First-principles data

Calculations on Ba3Hf2O7 (I4/mmm, no. 139) with DFT-r2SCAN yield a net moment of 0.0 μB/atom.
Calculations on CaBe2Ge2-type SrPd2Sb2 with DFT-r2SCAN yield a net moment of 0.0 μB/atom.
With DFT-r2SCAN, we obtain for LiFeP (P4/nmm, no. 129) a net moment of 0.0 μB/atom.
With DFT-r2SCAN, we obtain for CaNiIn4 (Pmma, no. 51) a net moment of 0.0 μB/atom.
With rev-vdW-DF2, we obtain for Ga2Sb2Te5 (C2/m, no. 12) a net moment of 0.0 μB/atom.
Calculations on Li5Tl2 (R-3m, no. 166) with DFT-r2SCAN yield a net moment of 0.0 μB/atom.
Calculations on Fe9Co7 (Pm-3m) with DFT-r2SCAN yield a net moment of 2.4 μB/atom.
With r²SCANh, we obtain for Ba16ZrSn7O32 (C2/m, no. 12) a net moment of 0.0 μB/atom.
Calculations on YInS3 (Cmc2_1, no. 36) with HSE06+D3 yield a net moment of 0.0 μB/atom.
Calculations on Pt2Bi3 (P6_3/mmc, no. 194) with DFT-r2SCAN yield a net moment of 0.0 μB/atom.
Calculations on G-La2Si2O7 with DFT-r2SCAN yield a net moment of 0.0 μB/atom.
With DFT-r2SCAN, we obtain for PaScTc2 (Fm-3m, no. 225) a net moment of 0.0 μB/atom.
Calculations on ZrNb5C5 (C2/m, no. 12) with DFT-PBEsol yield a net moment of 0.0 μB/atom.
With r²SCAN+rVV10, we obtain for TiRh2Cu (Fm-3m) a net moment of 0.0 μB/atom.
With HSEsol, we obtain for BaSeF (Cmce) a net moment of 0.0 μB/atom.
With DFT-r2SCAN, we obtain for orthorhombic BiB3O6 a net moment of 0.0 μB/atom.
Calculations on Na2ZrSiO5 (P2_1/c, no. 14) with DFT-r2SCAN yield a net moment of 0.0 μB/atom.
Calculations on V12Al3C8 (P63/mcm) with DFT-r2SCAN yield a net moment of 0.0 μB/atom.
With DFT-PBEsol, we obtain for Sc2SiTe (R-3m) a net moment of 0.0 μB/atom.
Calculations on Ca2Pd3AuSi4 (P-4m2) with DFT-r2SCAN yield a net moment of 0.0 μB/atom.
With r²SCAN+rVV10, we obtain for monticellite (CaMgSiO4) (Pnma) a net moment of 0.0 μB/atom.
With DFT-HSE06, we obtain for orthorhombic perovskite ScAlO3 a net moment of 0.0 μB/atom.
Calculations on Co(SCN)2 (C2/m) with r²SCAN+rVV10 (remark: the magnetic order is undecided) yield a net moment of 0.0 μB/atom.
With DFT-r2SCAN, we obtain for NiZnSb2 (P-3m1, no. 164) a net moment of 0.0 μB/atom.
Calculations on Ag23Au(PO4)8 (I-4) with r²SCANh yield a net moment of 0.0 μB/atom.
Calculations on Rb2NaAu2 (C2/c, no. 15) with DFT-r2SCAN yield a net moment of 0.0 μB/atom.
Calculations on Na2ZnSiS4 (I-4, no. 82) with DFT-HSE06 yield a net moment of 0.0 μB/atom.
Calculations on FeZr7Mo8O32 (C2) with r²SCAN+U yield a net moment of 0.2 μB/atom.
Calculations on Li7W5O16 (P1, no. 1) with r²SCAN+U yield a net moment of 0.0 μB/atom.
Calculations on MnCN2 (R-3m, no. 166) with r²SCAN+rVV10 yield a net moment of 0.0 μB/atom.
Calculations on Y6RuZn5 (Cmmm, no. 65) with DFT-r2SCAN yield a net moment of 0.0 μB/atom.
With DFT-r2SCAN, we obtain for Rh36PtSn23 (R3) a net moment of 0.0 μB/atom.